Benchmark for LiNbO3-type LiReO3

Lattice constant c
- calculated, DFT-r2SCAN: 13.47 Å
- experiment: 13.4 Å (LiNbO3 type, X-ray powder diffraction)
- experiment: 13.403 Å (LiNbO3 type, neutron powder diffraction)

Lattice constant a
- calculated, DFT-r2SCAN: 5.059 Å
- experiment: 5.096 Å (LiNbO3 type, X-ray powder diffraction)
- experiment: 5.092 Å (LiNbO3 type, neutron powder diffraction)